Zr5HgPb3(0001) (space group P6_3/mcm, no. 193) | DFT (r2SCAN) | surface energy per unit area: 1.37 J/m²
SrPb2SnTe4 (space group P4/mmm, no. 123) | DFT (r2SCAN) | magnetic moment: 0.00 Bohr magnetons per atom